HfNbPt2Ge2 (Pmn21) by DFT-PBEsol → ΔH_f -0.78 eV/atom